| Formula | Space group | Method | Result |
|---|---|---|---|
| triclinic plutonium tetraiodide (PuI4) | No. 2 | r2SCAN+rVV10 | average net Bader charge per Pu atom 1.82 e; average net Bader charge per I atom -0.45 e |
| tetragonal Pt9 Sb2 Sc1 | No. 123 | r²SCAN | calculated energy gap 0.0 eV |
| hexagonal Cr1 Ir6 W1 | No. 187 | r²SCAN | bulk elastic modulus 345 GPa |
| monoclinic S4 Ti2 V1 | No. 12 | r²SCAN | G 60.5 GPa; Young's modulus E 145 GPa; negative ratio of transverse to axial strain 0.20; theoretical density 3.82 g/cm3; hydrostatic bulk modulus 81.0 GPa; universal anisotropic index 0.30 |